First-principles data

We ran r²SCAN on interstitial molybdenum diffusion in NiSi (Pnma, No. 62) (axes b < a < c) (remark: not checked against measurements) and found that its activation energy for migration in the [010] direction is 3.08 eV, its migration barrier within the (001) plane is 3.17 eV, its upper bound on the migration barrier for three-dimensional diffusion is 3.50 eV, its highest saddle-point energy along the Mo diffusion path relative to bulk Mo is 5.20 eV, its true interstitial energy above the ground-state configuration on a host lattice site is 2.25 eV and its migration barrier for purely interstitial diffusion, without occupying a host lattice site is 1.12 eV. When the vapor-phase conversion of TiF4 and BCl3 into TiClF3 and BCl2F by exchange of ligands is calculated with PBE0-D3(BJ)//ωB97X-D3(BJ) (remark: not checked against measurements), the ΔH_r(T = 298 K) is -31.4 kJ/mol. We ran rev-vdW-DF2 on an adsorbed gold cluster of 6 atoms on single-layer MoS2 (lowest form found, unreacted with the surface) (remark: the same calculation in r2SCAN+rVV10 missed its lab check) and found that its E_b = [n E_adatom/slab − E_cluster/slab − (n − 1) E_slab]/n is 1.37 eV, its reaction energy for cluster(N) → cluster(N−1) + isolated adatom, all adsorbed is 2.11 eV, its formation energy per atom with respect to bulk metal is 1.10 eV, its binding energy per atom relative to free atoms (positive = bound) is 2.27 eV, its E_frag (4 + 2 atoms, fragments adsorbed) is 1.49 eV and its E_frag (3 + 3 atoms, fragments adsorbed) is 2.30 eV. When P42/nmc tetragonal ZrO2 containing 6.25% titanium on the metal sites (clamped to the polar phase's (111) plane at +1% biaxial strain, in its own lowest orientation, one quasi-random Zr30Ti2O64 cell) is calculated with HSE06 on r²SCAN+rVV10 geometries (remark: not checked against measurements), the highest occupied electronic level measured from that of the polar Pca2_1 film, with energies lined up at the anions is -0.15 eV and the conduction-band offset relative to the polar Pca21 film (anion-aligned) is 0.26 eV. We ran HSE06 + Boltzmann transport with a constant mean free path on SrAg5 (P6/mmm, No. 191) (r2SCAN structure) (remark: not checked against measurements) and found that its orbital magnetoresistance with the field perpendicular to the current (three-axis average, field × mean free path = 100 T nm) is 4.0 %, its orbital magnetoresistance with the field perpendicular to the current (three-axis average, field × mean free path = 1000 T nm) is 66 %, its longitudinal orbital MR ratio [ρ(B) − ρ(0)]/ρ(0) at Bℓ = 100 T nm, three-axis mean is 2.0 % and its longitudinal orbital MR ratio [ρ(B) − ρ(0)]/ρ(0) at Bℓ = 1000 T nm, three-axis mean is 26 %. We ran PBE0-D3(BJ) on r²SCAN+rVV10 geometries on one Kr atom in carbon-bridged OSG (SiCOH) with bridging CH2:O = 1:3 (model Si32C16O48H32) (at one cell's lowest site, centred 2.96 Å from the nearest atom of the undisturbed glass, closest contact Kr to H 3.00 Å) (remark: not checked against measurements; the glass is a bond-switching model) and found that its insertion energy (from the gas phase, negative when bound) is -0.29 eV. When H-doped InGaZnO4 (R3m, 6.25% of O sites substituted, 3.1×10²¹ cm⁻³) (crystal with Ga and Zn in separate layers, periodic array of neutral dopants, site beside 1 Ga and 3 Zn, at the undoped r2SCAN lattice, no spin-orbit coupling) is calculated with HSE06 on r²SCAN geometries (remark: this method missed its lab check), the m*_opt (electrons) is 0.759 m0 and the intraband plasma frequency is 2.36 eV. When the reaction Si-H + H2O → Si-OH + H2 of one molecule with one Si-H bond in hydrogenated a-SiC containing 42 atom % H (Si40C44H60 supercell) (at one 1.49 Å bond picked for a low transition state, with the attacked Si bonded to H at 1.49, C at 1.85, C at 1.93 and C at 1.97 Å, and the leaving H to 1 Si) is calculated with rev-vdW-DF2 on r²SCAN+rVV10 geometries (remark: not checked against measurements; the glass is a bond-switching model), the energy of the unreacted molecule adjacent to the bond vs. the isolated molecule and guest-free glass is -0.16 eV. We ran transition-state theory on r²SCAN+rVV10 on the reaction Si-C + H2S → Si-SH + H-C of one molecule with one Si-C bond in hydrogenated amorphous SiCN with 39 atomic percent hydrogen (simulated as Si36N22C28H54) (at one 1.92 Å bond picked for a low transition state, with the attacked Si bonded to 2 N and 2 C, and the leaving C to 1 H and 3 Si at angles of 93°, 102° and 146° to the bond) (remark: not checked against measurements; the glass is a bond-switching model; a higher saddle may lie on the way; no tunnelling or back reaction) and found that its log₁₀ A (pre-exponential factor A in s⁻¹, with zero-point correction, 900 °C) is 11.2. When the reaction 3 [Al(N(CH3)2)3]2(g) + Ru(CO)5(g) → RuAl6(s) + 9 HN(CH3)2(g) + 9 CH3NCH2(g) + 5 CO(g) is calculated with optB88-vdW//rev-vdW-DF2 (remark: this method missed its lab check, putting depositions too far uphill), the ZPE-uncorrected reaction energy (electronic energies only) is 23.67 eV, the thermodynamic driving force as ΔG of reaction at 200 °C, each gas at 1 bar is 7.40 eV, the thermodynamic driving force as ΔG of reaction at 300 °C, each gas at 1 bar is 4.29 eV and the thermodynamic driving force as ΔG of reaction at 400 °C, each gas at 1 bar is 1.21 eV. When an added oxygen atom in amorphous Ir45Ta55 (mean over cells, without zero-point energy) is calculated with PBEsol on rescaled r²SCAN geometries (remark: not checked against measurements; a site's energy may be too low, if the glass itself settled; for H in metallic glasses such barriers are mostly above the measured ones; a learned potential made the glass), the diffusion activation energy E_D is 2.00 eV. When titanium at an interstitial site in baddeleyite-type HfO2 (charge -1, spin 1/2, about C1 symmetry, nucleus: Hf with 7 O at 2.03 to 2.27 Å, 5.09 Å from the atom with the most spin) is calculated with PBEsol on HSE06 geometries (remark: hardly checked against measurements for such a metal; the orbital term is left out, and may be large; the isotropic part lacks core polarization), the A_iso(¹⁷⁷Hf) is 9.51 MHz and the b(¹⁷⁷Hf) in A∥ = a + 2b is -0.23 MHz. When an O atom (bonded to 1 In, 1 Ga and 1 Zn; 3.79 Å from the defect) at interstitial H (charge -1; as a hydroxyl; nearest metals Zn at 2.5 Å, In at 2.6 Å, Zn at 2.6 Å, Zn at 2.9 Å and Zn at 3.0 Å) in amorphous In-Ga-Zn oxide (In:Ga:Zn = 1:1:2) is calculated with LAK on r²SCAN geometries (remark: such values missed their lab check; a learned potential made the glass; it may ionize in a larger cell; metals trap two of the electrons, and in HSE06 such forms are almost never as stable as charge +1; includes a lasting rearrangement of the glass; the sign means little, as η is near 1), the ¹⁷O quadrupole coupling constant (C_Q) is 2.53 MHz. We ran ωB97M-V//ωB97X-D3(BJ) on gaseous SO2Br (name: bromodioxosulfur) (remark: not checked against measurements) and found that its IE_v is 10.73 eV, its adiabatic ionization energy (rearranged cation) is 9.61 eV, its vertical electron affinity (VEA) is 3.35 eV, its electron affinity (adiabatic) is 4.18 eV and its VDE of the anion is 4.31 eV. When a surface O atom (bonded to H and Si, and to Hf of the adsorbate; level with the adsorbate-free surface's top heavy atom) beside the adsorbed product of the step O-HfCl3* + MeNH2 → O-HfCl2(NHMe)* + HCl (earlier: HfCl4 binds at O-H and loses Cl as HCl) on OH-terminated α-cristobalite SiO2(101) bearing 4.9 single Si–OH groups per square nanometer (coverage 0.61 per nm²) is calculated with HSE06 ΔSCF on r²SCAN+rVV10 geometries (remark: its lab check passed, but had no case like this; the product may have lower forms), the BE(O 1s) relative to E_vac of the surface prior to adsorption (single-line experimental calibration) is 539.57 eV and the binding energy offset of the oxygen 1s photoemission peak from the substrate's own peak is 1.62 eV. We ran PBE0-D3(BJ) on the gas-phase reaction Mo(NMe2)6 → Mo(NMe2)5 + NMe2 (remark: not checked against measurements) and found that its enthalpy of bond dissociation at 298 K is 156.1 kJ/mol and its reaction entropy at a temperature of 298 K and a pressure of 1 bar is 241 J/(mol K). When the reaction Al* + 3 F* + 2 SiI4(g) → Al vacancy + AlFI2(g) + 2 SiFI3(g) at a top Al atom (originally bonded to 5 F) on surface site with coordination number 5 on α-AlF3(01-12) (1.92 nm² cell) is calculated with HSE06-D3(BJ)//r²SCAN+rVV10 (remark: r2SCAN+rVV10 missed its lab check on which materials etch), the overall reaction energy per atom removed is 4.89 eV. When W/1H-WS2 free-standing monolayer with one S2 double vacancy, both S atoms of a column removed (one W atom) (where it lands, in a periodic sheet of 79 atoms) is calculated with HSE06+rVV10 on r²SCAN+rVV10 geometries, the E_HOMO − E_vac (atom side) is -5.27 eV and the LUMO level, with the atom-side vacuum level as zero is -4.06 eV. We ran r²SCAN+rVV10 on Si0.5Ge0.5(100)-(2×1), with one H on each dimer atom, after adsorbing 2.4 HF per nm² (1.23 nm² cell) (remark: a rebuilt layer, which a real surface needn't reach; from a provisional projection; one random arrangement of the alloy) and found that its mean ICOHP of the intact back bonds to Ge, Si before the modification (surface Ge bonded to 1 H of the added atoms) is -5.30 eV and its mean ICOHP of the intact back bonds to Ge, Si after the modification (surface Ge bonded to 1 H of the added atoms) is -5.45 eV. When aqueous Si-N bond scission in SiH(OH)2-NHSiH3 (a cluster representing silicon nitride) by HF in the presence of H3O⁺ (3 further explicit waters, etchant at 1 mol/L, its parts already together, associative path) is calculated with ωB97M-V/SMD//B3LYP-D4 (remark: this method missed its lab check; ωB97M-V's Si-N barriers are far below those from measured etch rates), the gas-phase electronic energy component of the Gibbs free energy of activation at 25 °C is -94.0 kJ/mol, the continuum solvation contribution to the Gibbs energy of activation at 25 °C is 46.5 kJ/mol, the ΔZPE‡ at 25 °C is 17.0 kJ/mol, the thermal enthalpy component of the free energy barrier at 25 °C is -1.5 kJ/mol and the entropic contribution (−TΔS‡) to the Gibbs free energy of activation at 25 °C is 56.5 kJ/mol. When an O atom (neighbours In at 2.04 Å (which has 5 O), In at 2.05 Å (5 O), In at 2.09 Å (4 O); 2.63 Å from the defect) at interstitial H (charge -1; as H on metal; nearest metals In at 1.9 Å, In at 2.3 Å, Zn at 2.6 Å, Zn at 2.9 Å and In at 3.2 Å) in amorphous oxide of In and Zn in the atomic ratio 5:1 is calculated with HSE06 ΔSCF on r²SCAN geometries (remark: not checked against measurements; a learned potential made the glass; usually not the lowest form at this charge; without the cell's charged background, about 0.2 eV higher per unit of positive charge), the ΔBE(O 1s) relative to the O mean in the defect-free film is -0.34 eV. When the dissociation of adsorbed CH3NH into adsorbed CH3 and NH on Si-terminated C49 TiSi2(021) (lattice parameters a < c < b) is calculated with rev-vdW-DF2 (remark: not checked against measurements), the reaction energy at infinite separation of the adsorbed species is -0.63 eV. When In-substituted polar orthorhombic Hf0.5Zr0.5O2 with In on 18.8% of cation sites and 4.69% of the O sites vacant to compensate it (stress-free, one quasi-random Hf13Zr13In6O61 cell, single domain, axis 1 the long one and 3 along the polarization as counted from fluorite) is calculated with LDA (remark: not checked against measurements; the polar phase is strongly distorted; a more distorted form of the stress-free polar phase is lower), the C11 is 354 GPa, the C22 is 393 GPa, the C33 is 366 GPa, the C23 is 138 GPa, the C13 is 114 GPa and the C12 is 148 GPa. When an isolated Na⁰–K⁰ atom pair (lowest electronic state found, the interaction energy over the bare nuclei's repulsion) is calculated with scalar-relativistic r²SCAN (remark: not checked against measurements), the ratio of the interatomic potential to the unscreened nuclear Coulomb repulsion at 0.4 Å is 0.134, the ratio of the interatomic potential to the unscreened nuclear Coulomb repulsion at 0.45 Å is 0.112, the ratio of the interatomic potential to the unscreened nuclear Coulomb repulsion at 0.5 Å is 0.0921, the ratio of the interatomic potential to the unscreened nuclear Coulomb repulsion at 0.6 Å is 0.0625, the ratio of the interatomic potential to the unscreened nuclear Coulomb repulsion at 0.7 Å is 0.0443 and the ratio of the interatomic potential to the unscreened nuclear Coulomb repulsion at 0.8 Å is 0.0329.